transition-state theory on optB88-vdW//r2SCAN+rVV10 run on a-SiO₂ (4.1 OH/nm²), tetrakis(dimethylamido)molybdenum adsorbed on a full inhibitor layer of (dimethylamino)trimethylsilane (bound by SiMe3(NMe2) + H* → SiC3H9* + C2H7N; 2.8 per nm²), less one molecule per cell,, A = 1.45 nm² per cell (remark: not checked against measurements; one patch of a glass that a learned potential made; the slab has a lower form; with estimated vibrations) finished: Arrhenius E_des for intact molecular desorption at 250 °C = 0.84 eV, log10(k_des/s⁻¹) for molecular desorption at 150 °C = 8.6, log10(k_des/s⁻¹) for molecular desorption at 250 °C = 10.5, log10(k_des/s⁻¹) for molecular desorption at 350 °C = 11.8